Simulation summary

crystal, space group, system, method, remark, result
clean RuAl(110) surface, -, "Cl atom (in Cl3Nb; bonded to Nb; Cl-Nb 2.33 Å) of reacted NbCl5 (split into Cl3Nb (on Al and Ru) and 2 × Cl (on Al and Ru)), coverage 1.00 per nm²", RPBE ΔSCF on r2SCAN+rVV10 geometries, not checked against measurements; other products may be lower, "core-level shift (CLS) of Cl 2p3/2, after addition of the surface's pre-adsorption work function, with respect to the mean over the distinct Cl atoms bound to Nb in the free NbCl5 molecule -2.46 eV"
elementary step Ru(CH3C(CH)C(CH2)CH3)(CO)3* → Ru(CO)3* + CH3C(CH)C(CH2)CH3* over the Ru(10-11) slab, -, -, harmonic transition-state theory on r2SCAN+rVV10//rev-vdW-DF2, the same calculation in rev-vdW-DF2 missed its lab check on barriers, log10 k_f(200 °C) in s⁻¹ 10.3; log10 k_f(300 °C) in s⁻¹ 10.5; log10 k_f(400 °C) in s⁻¹ 10.7
α-cristobalite SiO2 (101) with silanol number α_OH = 4.9 nm⁻² (single silanols), -, "surface O atom (bonded to Si, and to Hf of the adsorbate; 0.3 Å below the adsorbate-free surface's top heavy atom) beside the adsorbed product of the step O-H* + Hf(NEt2)4 → O-Hf(NEt2)3* + HNEt2, coverage 0.61 per nm²", r2SCAN ΔSCF on r2SCAN+rVV10 geometries, "its lab check passed, but had no case like this; the product may have lower forms", "O 1s BE (vs. E_vac of the adsorbate-free surface, one-point calibration to experiment) 536.25 eV; binding energy offset of the oxygen 1s photoemission peak from the substrate's own peak -1.72 eV; initial-state part of BE(O 1s) − BE(substrate O 1s) -1.00 eV; O 1s final-state shift vs. the substrate line -0.72 eV"
2H-tungsten diselenide, -, aluminum at an interstitial site, HSE06, -, minimum Al–Se interatomic distance in charge state +3 2.51 Å; minimum Al–Se interatomic distance in charge state +2 2.55 Å; minimum Al–Se interatomic distance in charge state +1 2.58 Å
Si(111) covered by 1 ML Cl (one per top Si atom), -, "etch step (*Si)2SiCl2 + F(g) → (*Si)SiCl2F + *Si• (F• breaking the Si-Si back bond; once the site has reacted with 1 Cl2), 1.15 nm² cell", r2SCAN+rVV10, not checked against measurements; an adsorbed atom starts beneath the surface; includes the strain of a crowded layer; other bonds change too, reaction energy with the separated reactants as the zero of energy -4.91 eV
YGa6, "P4/nbm, tetragonal", r2SCAN structure, LAK, -, ballistic conductance per unit area across the (001) plane 0.185 ×10¹⁵ S/m²; ballistic conductance per unit area across the (100) plane 0.301 ×10¹⁵ S/m²; ballistic conductance per unit area across the (110) plane 0.347 ×10¹⁵ S/m²; ballistic conductance per unit area across the (101) plane 0.269 ×10¹⁵ S/m²; ballistic conductance per unit area across the (111) plane 0.311 ×10¹⁵ S/m²
"Al-doped Si3Ge (P-4m2, 1.56% of Ge sites substituted, 1.9×10²⁰ cm⁻³)", -, "ordered alloy, periodic array of neutral dopants, at the undoped r2SCAN lattice, no spin-orbit coupling", r²SCAN, the same calculation in HSE06 missed its lab check, calculated change in the gap between the host-like VBM and CBM on doping -0.022 eV
polar orthorhombic (Pca21) HfO2 with In on 12.5% of the cation sites and compensating vacancies on 3.12% of the O sites, -, "stress-free, one quasi-random Hf28In4O62 cell", r2SCAN+rVV10, not checked against measurements, one third of the trace of the optical dielectric tensor 4.65
free-standing puckered SnSe ML with Ge at one Sn site, -, -, HSE06, not checked against measurements, formation energy when neutral (from diamond-structure Ge and α-Sn) 0.46 eV
charge-compensated wurtzite Al0.83Sc0.17N with 4.17% of the cation sites and 4.17% of the N sites vacant, -, "stress-free, one quasi-random Al38Sc8N46 cell", LDA, -, static dielectric tensor component ε_11 = ε_22 at constant strain (3 ∥ c) 9.25; static dielectric tensor component ε_33 at fixed strain 13.40
adsorption system BH2OC(CH3)(CHC(CH3)(O)) on molybdenum (111), -, -, optB88-vdW//rev-vdW-DF2, the same calculation in rev-vdW-DF2 missed its lab check, "chemisorption or physisorption energy (negative if bound) -2.85 eV; formation energy referenced to gas-phase BH3, H2O, CH4 and H2 0.62 eV"
Sc-doped wurtzite AlN with Sc on 41.7% of cation sites, -, "(0001) film at -1% biaxial strain, one quasi-random Al28Sc20N48 cell, single domain", r2SCAN+rVV10, -, frozen-ion elastic constant C33 350 GPa
electron-impact ion-pair formation from gas-phase BiBr2 giving BiBr⁺ and Br⁻, -, -, B2GP-PLYP-D3(BJ)//ωB97X-D3(BJ), not checked against measurements, thermochemical onset at 0 K 7.03 eV
"reaction SiH2(OH)-SiF3 + HF2⁻ (Si-Si cleavage, aqueous, Si cluster model)", -, "3 further explicit waters, etchant at 1 mol/L, associative path", PBE0-D3(BJ)/SMD//B3LYP-D4, this method missed its lab check, "relative Gibbs energy of IM3 at 25 °C (bond broken, new group bound to the center, separated reactants = 0) 18.4 kJ/mol; free energy of the product complex with respect to the isolated reactants at 25 °C -90.0 kJ/mol"
CoAl, Pm-3m, "free-standing 2.4 nm thick (110) film, 12 atomic layers, 300 K, current along [001], by projection on atomic spheres", GGA-PBEsol, -, relative contribution of atomic layer 1 from the top (aluminum and cobalt) to the ballistic conductance 16.3 %; relative contribution of atomic layer 2 from the top (aluminum and cobalt) to the ballistic conductance 8.4 %; relative contribution of atomic layer 3 from the top (aluminum and cobalt) to the ballistic conductance 6.5 %; relative contribution of atomic layer 4 from the top (aluminum and cobalt) to the ballistic conductance 6.0 %; relative contribution of atomic layer 5 from the top (aluminum and cobalt) to the ballistic conductance 6.5 %; relative contribution of atomic layer 6 from the top (aluminum and cobalt) to the ballistic conductance 6.4 %
NO-covered Mo/Si-terminated tetragonal MoSi2(110), -, 1.25 nm² cell, rev-vdW-DF2, at best metastable in rev-vdW-DF2; lies above a mixture of thinner and denser layers in rev-vdW-DF2, work function for an areal density of 11.2 adsorbates per nm² 5.78 eV; average net Bader charge on each adsorbate at 11.2 nm^-2 -0.71 e